Calculated properties

formula  space group  system  functional  remark  result
gas-phase protolysis of the aluminum complex Al(CH3CH(CH3)O)(CH3)2 by PH3 to give Al(CH3)2(PH2) + CH3CH(CH3)OH  -  -  PW6B95-D3(BJ)//ωB97X-D3(BJ)  -  ΔrH(298 K) 94.8 kJ mol⁻¹
ditantalum nitride  P-31m  Ga impurity, chemical-potential range limited by precipitation of the pure elements or by vacancies forming spontaneously, without other compounds as competing phases  RPBE on r2SCAN geometries  the same calculation in r2SCAN missed its lab check  Ta-rich equilibrium activation enthalpy of diffusion via V_Ta, with its most stable site as the zero of energy 5.26 eV; N-rich equilibrium activation enthalpy of diffusion via V_Ta, with its most stable site as the zero of energy 4.09 eV
amorphous oxide of In and Ga in the atomic ratio 1:2  -  O atom (bonded to 1 In and 2 Ga; 3.78 Å from the defect) at interstitial H (charge +1; as a hydroxyl; nearest metals Ga at 2.4 Å, Ga at 2.4 Å, Ga at 3.0 Å, Ga at 3.1 Å and In at 3.4 Å)  DFT (r2SCAN)  such values missed their lab check; a learned potential made the glass  nuclear quadrupole coupling constant C_Q of ¹⁷O 6.16 MHz; ηQ 0.47
bixbyite indium sesquioxide  -  pair made of a Zn substitutional on In and a Mg substitutional on In (ZnIn–MgIn), charge -1, spin 1/2, on the In site with 6 O at a mean 2.18 Å and the In site with 6 O at a mean 2.19 Å, about C1 symmetry, nucleus: In with 6 O at 2.13 to 2.25 Å, 4.8 Å from the atom with the most spin  r2SCAN on HSE06 geometries  this charge is never the stable one  spin density integrated over the atom's Voronoi cell 0.001 electrons
initially bare ZrN(100), after adsorbing 19.1 Cl per nm²  -  reaction HCl(g) → Cl(surface) + 1/2 H2(g), 0.84 nm² cell  rev-vdW-DF2//r2SCAN+rVV10  not checked against measurements; a rebuilt layer, which a real surface needn't reach; its electronic state is in doubt; the slab may be too thin  mean energy change of the reaction on going from zero to this coverage -1.26 eV
the aqueous cleavage of the Si-O bond of Si(OSiH3)2(O⁻)-OSiH3 (a cluster model of SiO2 in an alkali) by HF2⁻  -  3 further explicit waters, etchant at 1 mol/L, associative path  ωB97M-V/SMD//B3LYP-D4  this method missed its lab check; continuum solvation is poor at so high a charge  contribution of the gas-phase electronic energy to Δ‡G at T = 25 °C 42.2 kJ mol⁻¹; continuum solvation term of the activation Gibbs energy ΔG‡ at 25 °C 8.7 kJ mol⁻¹; zero-point component ΔE_ZPE of the Gibbs activation energy at 25 °C -1.0 kJ mol⁻¹; thermal enthalpy term ΔH‡_therm of the Gibbs energy of activation at 25 °C -2.2 kJ mol⁻¹; −TΔS‡ at 25 °C 3.5 kJ mol⁻¹
bare bixbyite Y2O3(111)  -  recoil ejection of O from the surface, kick 25° from the outward normal at a random open azimuth to the outermost O, which has 3 O-Y bonds to the surface, 1.94 nm² cell at 0 K  r2SCAN molecular dynamics  not checked against measurements; a weaker kick sends it skimming sideways, and might free it in the end; from the kinematics of one elastic head-on hit from behind, so not a sputtering threshold  lowest helium ion kinetic energy that can impart the threshold recoil 19.0 eV; lowest neon ion kinetic energy that can impart the threshold recoil 12.4 eV; lowest argon ion kinetic energy that can impart the threshold recoil 14.9 eV; lowest krypton ion kinetic energy that can impart the threshold recoil 22.6 eV; lowest xenon ion kinetic energy that can impart the threshold recoil 31.5 eV; minimum electron kinetic energy needed to reach the recoil threshold 82.3 keV
bare Si0.5Ge0.5(100), with buckled dimers (p(2×2))  -  C atom (bonded to H and 2 C) of intact adsorbed acetylacetone (enol), coverage 0.82 per nm²  PBEsol ΔSCF on r2SCAN+rVV10 geometries  one random arrangement of the alloy  C 1s core ionization energy (relative to the vacuum level of the surface with no adsorbate, calibrated using one experimental peak) 289.00 eV
reaction N2H4* → 2 NH2* on Ru(0001) precovered with 2.9 tmm per nm²  -  1.02 nm² cell, tmm: trimethylenemethane  harmonic transition-state theory on RPBE//rev-vdW-DF2  -  log₁₀(k_−1/s⁻¹), reverse step, per site with θ = 1 for each reacting adsorbate, T = 300 °C -5.3
α-quartz germanium oxide  -  pair made of a P substitutional on Ge and an Al substitutional on Ge (PGe–AlGe), charge +1, spin 1/2, about C1 symmetry, nucleus: O with 1 Al at 1.69 Å and 1 Ge at 1.72 Å, 2.73 Å from the atom with the most spin  PBEsol on HSE06 geometries  HSE06, which gave the structure, may spread the hole too far  ¹⁷O A_iso -3.54 MHz; ¹⁷O dipolar hyperfine coupling T (A∥ = a_iso + 2T) -19.3 MHz; CQ(¹⁷O) -5.14 MHz; spin density integrated over the atom's Voronoi cell 0.127 electrons
the gas-phase dissociative electron attachment e⁻ + Hf(NiPr2)(OMe)3 → Hf(NiPr2)(OMe)2 + OCH3⁻  -  -  r2SCAN-D4//ωB97X-D3(BJ)  not checked against measurements  thermochemical threshold at 0 K 3.51 eV
monoclinic gallia  -  Ta substitutional on Ga (TaGa), charge +1, spin 1/2, on the Ga site with 6 O at a mean 2.00 Å, about Cs symmetry, nucleus: O with 2 Ga at 1.85 to 1.97 Å and 1 Ta at 2.01 Å, 2.01 Å from the atom with the most spin, mean of 2 alike  r2SCAN on HSE06 geometries  sensitive to the k-mesh  spin density integrated over the atom's Voronoi cell 0.047 electrons
scandium trialuminide  Pm-3m  pair made of a vacant Sc site and a N interstitial (Va_Sc–N_i)  RPBE + defect scattering theory  not checked against measurements  residual resistivity per atomic percent in the dilute limit 24.3 μΩ cm per at.%
hexagonal SiC (4H, P6₃mc) with 1.3×10²¹ Pb atoms/cm³ occupying 2.78% of the Si positions  -  neutral impurity under periodic boundary conditions, hexagonal-layer site surrounded by 4 C, site-symmetry group 3m, cell held at the undoped r2SCAN lattice, without spin-orbit coupling  TASK on r2SCAN geometries  not checked against measurements; another form is close in energy, and other methods may prefer it  doping-induced shift of the lowest sublevel of the split valence band edge -0.403 eV; spectral weight of the lowest VBM-derived level 18 %; Ev(doped) − Ev(undoped) for the second-lowest sublevel of the split edge 0.092 eV; second-lowest-sublevel spectral weight of the split valence band edge Ev 78 %
amorphous In-Zn oxide (In:Zn = 2:1)  -  In atom (bonded to 6 O at 2.06 to 2.33 Å) (the higher in coupling of 2 such), defect-free, quenched sample 6  r2SCAN with semicore states  such values missed their lab check, which had only other elements; a learned potential made the glass; the sign means little, as η is near 1  indium-115 quadrupolar coupling C_Q 182 MHz
the second transition state in the aqueous cleavage of the Si-O bond of Si(OH)2F-OH by H2F3⁻  -  3 further explicit waters, etchant at 1 mol/L, associative path; at this point: 3 H transfers  ωB97M-V/SMD//B3LYP-D4  -  WBI of the Si–O bond to the leaving group 0.58; IAO charge on the central Si atom 1.97 e; leaving O atom charge (IAO) -0.78 e
*MoBr4 → *MoBr3 + *Br on Mo(110) predosed with aluminum to 14.3 atoms nm⁻²  -  slab cell with a surface area of 1.12 nm²  rev-vdW-DF2  -  length of the breaking Mo-Br bond in the transition state 3.65 Å; ν_imag of the transition state (magnitude, slab frozen) 35 cm-1; total net Bader charge of the adsorbed species in the TS geometry -3.00 e; zero-point energy contribution to the forward activation barrier -0.01 eV
gas-phase oxidative addition NbCp(CO)3 + CH3CH2I → Nb(C2H5)CpI(CO)3  -  -  ωB97X-D3(BJ)  -  singlet TS entropy relative to isolated reactants (T = 298 K, p = 1 bar) -185.1 J/(mol K); zero-point energy of the singlet transition state relative to the separated reactants -0.1 kJ mol⁻¹
chlorine-on-oxygen substitutional defect in InGaZnO4 (amorphous)  -  O site with Ga–O = 1.83 Å and Zn–O = 1.93, 1.96 Å before defect formation  DD-PBE0  a learned potential made the glass; not checked against measurements; one site in one model; one of its charges may have a lower form; includes a lasting rearrangement of the glass  E_CBM - E(+/-) -1.14 eV
P interstitial in a-Ni60Nb40  -  relaxed from the largest voids, site-averaged  DFT (r2SCAN)  a learned potential made the glass  Bader charge of P at its equilibrium site -0.96 e; Bader volume of P at its equilibrium site 14.1 Å³; magnetic moment of P at rest (not at a saddle point) 0 Bohr magnetons; first-neighbour distance of the P atom at its local energy minimum 2.14 Å
amorphous oxide of In and Ga in the atomic ratio 2:1  -  O atom (bonded to 2 In and 2 Ga; 3.10 Å from the defect) at an O vacancy (charge +2; the missing O was bonded to 2 In and 1 Ga; nearest metals In at 2.2 Å, In at 2.2 Å, Ga at 2.9 Å, In at 3.1 Å and Ga at 3.2 Å)  DFT (r2SCAN)  such values missed their lab check; a learned potential made the glass  nuclear quadrupole coupling constant C_Q of ¹⁷O 4.49 MHz; ηQ 0.80
amorphous In-Ga-Zn oxide (In:Ga:Zn = 2:1:3)  -  O atom (bonded to 3 In and 1 Ga; 3.48 Å from the defect) at an O vacancy (charge 0; the missing O was bonded to 2 In and 1 Zn; nearest metals In at 2.0 Å, Zn at 2.3 Å, In at 2.6 Å, Zn at 2.6 Å and In at 3.0 Å)  HSE06 on r2SCAN geometries  such values missed their lab check; a learned potential made the glass; it may ionize in a larger cell  nuclear quadrupole coupling constant C_Q of ¹⁷O 2.18 MHz
α-quartz SiO2(0001) slab at a geminal hydroxyl coverage of 9.7 OH/nm²  -  etch step (*O)SiF3 + HCl(g) + H2O(g) → *OH + H2O(g) + SiClF3(g) (HCl breaking the last Si-O back bond, with H2O as the proton's relay; once the site has reacted with 1 HF), A_cell = 1.44 nm²  HSE06-D3(BJ)//r2SCAN+rVV10 with a CCSD(T) cluster correction  not checked against measurements; a proton is already shared or passed in the adsorbed state  combined adsorption energy E_ads of both molecules in the pre-reaction complex (negative if favourable) -0.88 eV
clean (111) surface of copper  -  surface Cu atom (bonded to 9 Cu, and to Si of the adsorbate; level with the adsorbate-free surface's top heavy atom) beside intact adsorbed SiF3, adsorbed at an areal density of 1.14/nm²  RPBE ΔSCF on r2SCAN+rVV10 geometries  its lab check passed, but had no case like this  binding energy of the Cu 2p3/2 photoemission line (zero at the Fermi level, calibrated using one measured line) 933.24 eV; binding energy offset of the copper 2p3/2 photoemission peak from the substrate's own peak 0.43 eV